DFT results

MgCd4O5 [P63mc] was studied in SevenNet-l3i5 (machine-learned potential), where its elastic constant C44 equals 20.11 GPa.